La on Zr's site next to Y on Zr's site in monoclinic ZrO2 (P21/c) (charge -1, spin 1/2, about C1 symmetry, nucleus: O with 1 O at 2.14 Å, 3 Zr at 2.21 to 2.25 Å and 1 Y at 2.48 Å, 2.14 Å from the atom with the most spin) was studied in HSE06 (remark: this charge is never the stable one), where its p-projected spin magnetization within the atom's PAW sphere equals 0.342 electrons. the elementary step Co(PF₃)₄* + * → Co(PF₃)₃* + PF₃* on Co(0001) was studied in harmonic transition-state theory on r2SCAN+rVV10//rev-vdW-DF2 (remark: the same calculation in rev-vdW-DF2 missed its lab check on barriers; its magnetic state may differ from rev-vdW-DF2's), where its log10 k_fwd (s⁻¹) at 200 °C equals 5.5, its log10 k_fwd (s⁻¹) at 300 °C equals 6.9 and its log10 k_fwd (s⁻¹) at 400 °C equals 7.8. A C atom (in C12H9Co2O6; bonded to O and Co; one of 2 alike) of reacted dicobalt hexacarbonyl tert-butylacetylene (split into C12H9Co2O6 (on Pt) and H (on Pt)) on bare Pt(111) surface (coverage 0.94 per nm²) was studied in RPBE ΔSCF on r2SCAN+rVV10 geometries (remark: its lab check passed, but had no case like this; other products may be lower), where its C 1s core-level binding energy (CLBE, Fermi-level reference, aligned to one measured peak) equals 285.81 eV. outward diffusion of B at the Si/Ti-terminated TiSi(210) surface (axes b < c < a, 1.0 B atoms/nm², from its most stable site up to 2.15 Å deep to that on the surface) was studied in BEEF-vdW + harmonic transition-state theory on rescaled rev-vdW-DF2 geometries and vibrations (remark: not checked against measurements; run without spin, though it may be magnetic; a host atom moved far off its site; the saddle leads to a state with a displaced host atom), where its common logarithm of the first-order rate constant (s⁻¹) at 200 °C equals -9.2, its common logarithm of the first-order rate constant (s⁻¹) at 300 °C equals -5.3 and its common logarithm of the first-order rate constant (s⁻¹) at 400 °C equals -2.6. the aqueous cleavage of the B-O bond of B(OH)F-OSi(OH)3 (a cluster model of borosilicate glass) by HO2⁻ (keeping its O-O bond) (3 further explicit waters, etchant at 1 mol/L, an alternative to the lowest path found, associative path) was studied in PBE0-D3(BJ)/SMD//B3LYP-D4 (remark: this method missed its lab check), where its ΔG‡(25 °C, largest rise from reactants or any earlier minimum) equals 84.2 kJ mol⁻¹. Within r2SCAN+rVV10//rev-vdW-DF2, CH3CH(CH3)NH2 adsorbed on Al/Cu-terminated θ-CuAl2(101) (remark: the same calculation in rev-vdW-DF2 missed its lab check) is found to have an E_ads (negative if bound) of -1.36 eV and a formation energy taking CH₄(g), NH₃(g) and H₂(g) as reference states of 0.98 eV. A Ga atom (bonded to 5 O at 1.86 to 1.97 Å) in amorphous Ga-Zn oxide (Ga:Zn = 2:1) (defect-free, quenched sample 6) was studied in LAK on r2SCAN geometries (remark: such values missed their lab check; a learned potential made the glass), where its ⁷¹Ga quadrupolar coupling constant C_Q equals -4.5 MHz. The Cᵢ–Sb_Si center in diamond cubic Si (net spin 0 μB at charge +1 and 1 μB at charge 0) was studied in r2SCAN + one-dimensional multiphonon theory with HSE06 coupling (remark: from an extrapolated curve; such values missed their lab check badly, and real capture can be far faster), where its σ_p(T = 300 K) for direct multiphonon capture of a hole at a defect of charge 0 equals 3.2e-16 cm². An In atom (bonded to 5 O at 2.12 to 2.22 Å) (the higher in coupling of 2 such) in amorphous InGaO_x (In/Ga = 3/1) (defect-free, quenched sample 8) was studied in r2SCAN with semicore states (remark: such values missed their lab check, which had only other elements; a learned potential made the glass), where its ¹¹⁵In NQCC (C_Q) equals -141 MHz. A Ga atom (bonded to 5 O; 3.26 Å from the defect) at interstitial H (charge +1; as a hydroxyl; nearest metals Ga at 2.5 Å, Ga at 2.5 Å, Ga at 2.6 Å, Ga at 2.8 Å and Ga at 2.8 Å) in amorphous Ga2O3 was studied in r2SCAN (remark: not checked against measurements; a learned potential made the glass; without the cell's charged background, about 0.2 eV higher per unit of positive charge; with the core hole its sign may differ), where its ΔE_B(Ga 1s, initial state) with respect to the pristine-film Ga average equals -0.03 eV and its initial-state Ga 1s core-level shift (CLS) from the same atom's binding energy in the pristine structure equals 0.01 eV. Within r2SCAN ΔSCF on r2SCAN+rVV10 geometries, a C atom (bonded to H, 2 C and Hf; one of 5 alike) of intact adsorbed HfCp(NMe2)3 on bare Pd(111) surface (coverage 0.95 per nm²) (remark: its lab check passed, but had no case like this; the hole is probably overscreened in this small cell; a charge-transfer final state, so the main line may lie higher) is found to have a C 1s core-level binding energy (CLBE, Fermi-level reference, aligned to one measured peak) of 285.12 eV. CdS (F-43m) (in shear on (111) along [1-10], other stresses relaxed) was studied in r2SCAN, where its ρv² of the slowest elastic wave under 31.5% shear strain equals 1.6 GPa. interstitial H near the interface of amorphous Y2O3 on amorphous SiO2 (5.6 Å into the amorphous Y2O3 from interface 2, bonded to 1 O + 1 Y at charge +1, bonded to 4 Y at charge -2, Fermi level at the VBM of amorphous Y2O3, against H2 molecules) was studied in HISS (remark: one site in one model; the H stays a proton, with its electrons on the stack's own atoms; not checked against measurements), where its E_form(q = 0) equals 1.10 eV. Within r2SCAN, an extra Fe atom in organosilicate glass (SiCOH) with one methyl group to each Si (mean over cells' lowest sites) (remark: not checked against measurements; the glass is a bond-switching model) is found to have a (1+/2+) CTL above the VBM of 1.76 eV, a (0/1+) CTL above the VBM of 3.14 eV and a (1-/0) CTL above the VBM of 4.98 eV. rock salt AlN with Zn on 8.33% of the cation sites and Ge on 8.33% of the cation sites (stress-free, one quasi-random Al40Zn4Ge4N48 cell) was studied in PBEsol (remark: not checked against measurements), where its lattice parameter a equals 4.080 Å. Within r2SCAN-D4/SMD//B3LYP-D4, the aqueous cleavage of the Si-O bond of Si(OH)2F-OSi(OH)3 (a cluster model of SiO2) by water (2 further explicit waters, in pure water, associative path) (remark: this method missed its lab check) is found to have a relative free energy of the product complex (PC) at 25 °C, with the sum of the isolated reactants set to zero of 10.3 kJ mol⁻¹. Within HISS, interstitial O near the interfaces of Hf₀.₅Zr₀.₅O₂ over SiO₂ on Si(001) (0.7 Å into the amorphous SiO2 from interface 2, the first interface of SiO2 with Hf0.5Zr0.5O2, bonded to 1 Hf + 2 Zr at charge 0, bonded to 1 Hf + 2 Si at charge -2) (remark: one site in one model; the defect moves or rebonds away from this site; its depth differs with its charge; the same calculation in HSE06 missed its lab check) is found to have a Hubbard U of the defect level, U_eff, with q = -1 as the middle charge state of -3.16 eV. an extra W atom in phosphosilicate glass with one P to eight Si (charge +2, Fermi level at mid-gap, mean over cells' lowest sites) was studied in r2SCAN (remark: not checked against measurements; the glass is a bond-switching model), where its heat of solution relative to bulk W equals 5.69 eV and its solution energy relative to a free tungsten atom equals -2.23 eV. Within rev-vdW-DF2, CH₃CHCH₂ on aluminum-terminated D0₂₃-structured ZrAl₃(110) (remark: this method missed its lab check on binding energies) is found to have a Gibbs free energy change on adsorption (harmonic) at 200 °C and 10 Pa of 0.35 eV, a Gibbs free energy change on adsorption (harmonic) at 300 °C and 10 Pa of 0.61 eV and a Gibbs free energy change on adsorption (harmonic) at 400 °C and 10 Pa of 0.87 eV. Within PBEsol + Kubo-Greenwood, randomly placed Al atoms on Pt sites in PtAl2 (Fm-3m) (5.8 per 100 lattice sites, or 17% of the Pt sites, atoms at rest, averaged over directions) (remark: spin-orbit coupling, which is left out, would probably raise it) is found to have a residual resistivity ρ_0 of 16.1 micro-ohm cm and a residual electrical resistivity normalized by defect concentration of 2.8 μΩ cm per % of sites. Within HSE06 on r2SCAN+rVV10 geometries, Pca2₁ HfO₂ with 12.5% Y on cation sites, compensated by vacancies on 3.12% of O sites ((111) film at -2% biaxial strain, one quasi-random Hf28Y4O62 cell, lowest unconstrained path found for polarization reversal in 32 formula units) (remark: not checked against measurements) is found to have a transition-state energy for polarization switching, relative to the initial polar state of 61.0 meV per formula unit. a free-standing (100) film of 6 cation layers cut from α-PbO2-type (Pbcn) TiO2 (indexed on a 4.5 × 5.5 × 4.9 Å cell, with 3 H2O taken up on each face per 27 Å² cell) was studied in LDA on r2SCAN+rVV10 geometries (remark: not checked against measurements; these methods wrongly put other TiO2 phases below rutile), where its energy with respect to bulk rutile (P42/mnm) and gas-phase H₂O at 0 K equals -294.2 meV per cation and its ΔE_bulk of the parent crystal vs. rutile (P42/mnm) equals -28.2 meV per cation. Within rev-vdW-DF2//r2SCAN+rVV10, the reaction NH2(surface) + HBr(g) → Br(surface) + NH3(g) on AlN(101̄0) whose top Al and N atoms carry one NH₂ and one H respectively, after Br has displaced 4.3 NH₂ per nm² (0.93 nm² cell) (remark: not checked against measurements) is found to have an avg. reaction energy, zero to current coverage of -0.81 eV and an interval-averaged reaction energy (coverage from 2.2/nm² to the current coverage) of -0.74 eV. strained SiO₂ cluster model SiF₂O(SiH₂O) (ring), Si-O bond of SiF₂-O, aqueous cleavage by HF with H₃O⁺ (3 further explicit waters, etchant at 1 mol/L, its parts already together, associative path) was studied in PBE0-D3(BJ)/SMD//B3LYP-D4 (remark: this method missed its lab check; in ωB97M-V/SMD it lies below a neighboring minimum, so is no barrier from that side), where its Gibbs free energy of the first transition state (Si-F bond formation and H transfer) relative to the separated reactants at 25 °C equals 40.3 kJ mol⁻¹ and its Gibbs energy of the Si–O cleavage/H-transfer transition state TS2 at 25 °C relative to the reactants at infinite separation equals -39.9 kJ mol⁻¹. The Co_Hf defect in zircon-type HfSiO₄ (charge -2, spin 3/2, about Cs symmetry, nucleus: O with 1 Si at 1.61 Å, 1 Co at 2.15 Å and 1 Hf at 2.16 Å, 2.15 Å from the atom with the most spin, mean of 2 alike) was studied in DD-PBE0 on HSE06 geometries (remark: the sign means little, as η is near 1), where its C_Q(¹⁷O) equals 2.80 MHz. The band of the Ge-H stretch of GeH bonded to B and two Ge (one mode per cell) at the reacting site after the step BH3(g) → BH2* + H* (at the two atoms of one dimer (bare Ge and bare Ge)) on clean (2 × 1) Ge(001) surface (2.6 nm² cell) was studied in r2SCAN+rVV10 (remark: other bonds also changed, which the equation doesn't show; the product may have lower forms), where its mean length of the bonds involved in the stretch equals 1.552 Å and its Cartesian force constant of the bonded pair projected onto the bond axis equals 14.0 eV/Å². the reaction Cu(hfac)2* + H* → Cu(hfac)* + Hhfac* on Al/Cu-terminated η2-CuAl(001) (axes b < c < a) (Hhfac: hexafluoroacetylacetone (enol), hfac: hexafluoroacetylacetonate) was studied in optB88-vdW//rev-vdW-DF2 (remark: this method puts whole depositions too far uphill), where its reaction energy with each species adsorbed separately equals -1.06 eV. Within ωB97X-D3(BJ), an intermediate of the gas-phase ligand exchange TiHI3 + BH3 → TiH2I2 + BH2I (singlet, with both the old and the new bonds) is found to have a ΔS(298 K, 1 bar) relative to separated reactants of -154.1 J/(mol K), an additional inter-reactant Ti–B bond distance of 2.22 Å, a bond order (Mayer) of the additional Ti···B bonding interaction between the reactants of 0.51, an additional inter-reactant Ti–H bond distance of 1.96 Å, a bond order (Mayer) of the additional Ti···H bonding interaction between the reactants of 0.24 and a Hirshfeld group charge Q of the atoms originating from the first reactant of 0.10 e. Within r2SCAN, scandium-doped P6₃mc GaN with 1.39% substitution on the gallium sublattice (6.1×10²⁰ dopant atoms/cm³) (periodic array of neutral dopants, at the undoped r2SCAN lattice, no spin-orbit coupling) (remark: not checked against measurements) is found to have a ΔE_VBM (doped minus undoped, host cores aligned) of -0.027 eV, a band-unfolding weight of the VBM state of 99 %, a Sc contribution to the valence band maximum of 0.4 %, a CBM energy of the doped crystal relative to the pristine CBM, after alignment at the host cores of 0.032 eV, a Bloch spectral weight of the CB edge of 99 % and a Sc character at the bottom of the conduction band of 0.2 %. Within LC-ωPBE, Si DB with Si_2O backbonding near the HfO₂/Si(001) interface (0.6 Å into the Si from interface 2, the lower (001) face of Si against HfO2, total charge 0, reaction: Si• + HF → Si-F + H) (remark: one path at one site in one model; not checked against measurements) is found to have a ΔE_rxn (separated reactants → separated products) of -0.39 eV. Within CCSD(T)//ωB97X-D3(BJ), the gas-phase dissociative ionization e⁻ + MoCp(OMe) → Mo(OMe)⁺ + Cp + 2 e⁻ (remark: not checked against measurements) is found to have a minimum energy thermochemically required for the reaction at 0 K of 11.49 eV. Within r2SCAN+rVV10//rev-vdW-DF2, the reaction Ru(Me-amd)2(CO)2* → Ru(CH3NC(CH3)NCH2)(Me-amd)(CO)2* + H* on Ru(10-15) precovered with 10.6 B per nm² (1.69 nm² cell, Me-amd: N,N'-dimethylacetamidinate) (remark: the same calculation in rev-vdW-DF2 missed its lab check on clean surfaces' barriers; the barrier may be far too high, as the path may not begin at the reactant's lowest pose; the surface itself rearranges; the search may have missed a lower arrangement of the layer) is found to have an E_TS − E(gas-phase reactant) of -3.01 eV.